DFT results

DFT (PBEsol) predicts that the v_N (q = 0) defect (site 4 of 6) in Y3Sc2InN6 (Pmm2) (24-atom host supercell, chemical potentials taken from the elemental phases) has a defect formation enthalpy ΔHf of 2.4 eV.
DFT (PBEsol) predicts that the Se_Hg (q = 0) defect (next to 1 Se and 3 Te) in ordered HgSe0.5Te0.5 (P3m1) (36-atom host supercell, chemical potentials taken from the elemental phases) has a defect formation enthalpy ΔHf of 1.4 eV.
DFT (PBE) predicts that a neutral La interstitial in LaYTa2O8 (P2) (24-atom cell, from the pure elements) has a defect formation enthalpy ΔHf of 4.2 eV.
PBE+D3(BJ) gives the v_S (q = 0) defect (next to 1 Ta and 2 Zr) in TaZrS4 (P2/m) (24-atom host supercell, chemical potentials taken from the elemental phases) a defect formation enthalpy ΔHf of 3.5 eV.
SevenNet-l3i5 (machine-learned potential) predicts that the v_N (q = 0) defect (site 3 of 4) in HfTi2N3 (P2/m) (24-atom host supercell, chemical potentials taken from the elemental phases) has a defect formation enthalpy ΔHf of 3.1 eV.
DFT (r2SCAN) predicts that the O_i (q = 0) defect in HfN (P63/mmc) (biaxially strained by -3% in the (0001) plane, supercell of 36 atoms, hafnium-rich) (remark: doubtful: it includes the strain energy of another functional's geometry) has a defect formation enthalpy ΔHf of -0.2 eV.
PET-OMat-S+D3(BJ) (machine-learned potential) gives a neutral Cu vacancy (site 2 of 2) in ScCu2AlO4 (P2/m) (32-atom cell, from the pure elements) a defect formation enthalpy ΔHf of 0.8 eV.
PET-OMat-S (machine-learned potential) gives the v_Te (q = 0) defect in ordered InTe0.5Se0.5 (P4/mmm) (32-atom host supercell, chemical potentials taken from the elemental phases) a defect formation enthalpy ΔHf of 1.0 eV.
DFT (PBE) predicts that a neutral C interstitial in rhombohedral Sb (R-3m) (32-atom cell, from the pure elements) (remark: doubtful: it includes the strain energy of another functional's geometry) has a defect formation enthalpy ΔHf of 4.0 eV.
PET-OMat-S (machine-learned potential) predicts that the v_N (q = 0) defect (site 3 of 6) in InGaAl4N6 (Cm) (36-atom host supercell, chemical potentials taken from the elemental phases) has a defect formation enthalpy ΔHf of 3.9 eV.
DFT (PBE) predicts that the Zn_Cd (q = 0) defect in ordered Mg0.5Cd0.25Zn0.25Te (P3m1) (32-atom host supercell, chemical potentials taken from the elemental phases) has a defect formation enthalpy ΔHf of 0.0 eV.
DFT (PBE) gives the v_Mg (q = 0) defect in Mg4AlNbO8 (I-4) (28-atom host supercell, chemical potentials taken from the elemental phases) a defect formation enthalpy ΔHf of 7.9 eV.
rSCAN predicts that a neutral Ni vacancy in CoNiCu (P3m1) (27-atom cell, from the pure elements) (remark: doubtful: it includes the strain energy of another functional's geometry) has a defect formation enthalpy ΔHf of 1.6 eV.
DFT (r2SCAN) predicts that the v_Te (q = 0) defect in ordered NaAgSe0.25S0.25Te0.5 (I4mm) (24-atom host supercell, chemical potentials taken from the elemental phases) has a defect formation enthalpy ΔHf of 2.2 eV.
PBE+D3(BJ) gives the O_i (q = 0) defect in TaMo3S8 (Pmm2) (24-atom host supercell, chemical potentials taken from the elemental phases) a defect formation enthalpy ΔHf of 0.0 eV.
SevenNet-0+D3(BJ) (machine-learned potential) predicts that the v_Cs (q = 0) defect in vacancy-ordered double perovskite Cs2SnCl6 (36-atom host supercell, chemical potentials taken from the elemental phases) has a defect formation enthalpy ΔHf of 4.3 eV.
MACE-MPA-0 (machine-learned potential) predicts that the P_Pt (q = 0) defect (site 4 of 5) in ordered Pt5TlAs0.5P0.5 (Pmmm) (28-atom host supercell, chemical potentials taken from the elemental phases) has a defect formation enthalpy ΔHf of 1.1 eV.
DFT (LDA) gives a neutral Sb vacancy in Mg3Sb2 (P-3m1) (under -1.5% of biaxial strain in the (0001) plane, 45-atom cell, Mg-rich) (remark: doubtful: it includes the strain energy of another functional's geometry) a defect formation enthalpy ΔHf of 1.1 eV.
rev-vdW-DF2 predicts that a neutral B vacancy (site 1 of 2) in BN (P-6m2) (36-atom cell, B-rich) has a defect formation enthalpy ΔHf of 10.0 eV.
DFT (r2SCAN) gives the H_i (q = 0) defect in ordered Sc0.25Ga0.25Al0.5N (Pm) (+3% biaxial strain in the (010) plane ({11-20} of the parent hexagonal lattice), 32-atom supercell, relative to the pure elements) (remark: doubtful: it includes the strain energy of another functional's geometry) a defect formation enthalpy ΔHf of 1.9 eV.
DFT (LDA) predicts that a neutral O vacancy (3-fold site) in MgSn2O4 (Imma) (28-atom cell, from the pure elements) has a defect formation enthalpy ΔHf of 3.9 eV.
PET-OMAD-S (machine-learned potential) gives a neutral Se vacancy (site 2 of 3) in TaWSSe3 (P3m1) (24-atom cell, from the pure elements) (remark: doubtful: it includes the strain energy of another functional's geometry) a defect formation enthalpy ΔHf of 2.7 eV.
SevenNet-l3i5 (machine-learned potential) predicts that the Sb_Se (q = 0) defect (6-fold site) in rhombohedral Sb2Se3 (Se-rich limit, 35-atom supercell) (remark: doubtful: it includes the strain energy of another functional's geometry) has a defect formation enthalpy ΔHf of 1.9 eV.
DFT (r2SCAN) gives the v_Al (q = 0) defect in In2AlSb3 (P3m1) (24-atom host supercell, chemical potentials taken from the elemental phases) (remark: doubtful) a defect formation enthalpy ΔHf of 2.6 eV.
DFT (LDA) predicts that the v_Se (q = 0) defect in ordered HgS0.5Se0.5 (P-4m2) (32-atom host supercell, chemical potentials taken from the elemental phases) (remark: doubtful: it includes the strain energy of another functional's geometry) has a defect formation enthalpy ΔHf of 2.0 eV.
SevenNet-l3i5 (machine-learned potential) predicts that the v_Cs (q = 0) defect (12-fold site) in Cs2Tl2Cl3F3 (R3m) (30-atom host supercell, chemical potentials taken from the elemental phases) has a defect formation enthalpy ΔHf of 4.1 eV.
PET-MAD-S 1.6 (machine-learned potential) gives the N_i (q = 0) defect in L12 AuCu3 (Pm-3m) (Au-rich limit, 32-atom supercell) a defect formation enthalpy ΔHf of 1.5 eV.
PET-OMat-S (machine-learned potential) gives a neutral Sc-on-Y antisite (site 1 of 2) in Y3Sc5N8 (Pmm2) (32-atom cell, from the pure elements) a defect formation enthalpy ΔHf of -0.5 eV.
r²SCAN+rVV10 gives the v_Os (q = 0) defect in cubic K2OsBr6 (36-atom host supercell, chemical potentials taken from the elemental phases) (remark: doubtful: it includes the strain energy of another functional's geometry) a defect formation enthalpy ΔHf of 3.4 eV.
PET-OMat-S (machine-learned potential) gives the Se_Sb (q = 0) defect (next to 1 Se and 5 Te) in a sheet of BiSb3Se3Te3 (20-atom host supercell, chemical potentials taken from the elemental phases) a defect formation enthalpy ΔHf of 1.2 eV.
DFT (PBEsol) predicts that the v_O (q = 0) defect in TiSiO4 (F-43m) (24-atom host supercell, chemical potentials taken from the elemental phases) (remark: doubtful) has a defect formation enthalpy ΔHf of 5.8 eV.
r²SCAN+SOC predicts that the H_i (q = 0) defect in IrCuAl4 (R-3m) (24-atom host supercell, chemical potentials taken from the elemental phases) (remark: doubtful: it includes the strain energy of another functional's geometry) has a defect formation enthalpy ΔHf of 0.4 eV.